Calculated properties

A neutral C-on-Se antisite in Y8CTe4Se3 [R-3m] (32-atom cell, from the pure elements) was studied in DFT (PBEsol), where its ΔE_f equals 2.70 eV.
An antimony-for-silicon substitution (Sb_Si) in Mn₂AlSi [P4/mmm] (on 1 of 8 sublattice sites) was studied in PBEsol+DMFT, where its maximum dynamically screened moment of a d shell in the paramagnetic state equals 1.011 μ_B and its largest unscreened (instantaneous) d-shell local moment equals 2.115 μ_B.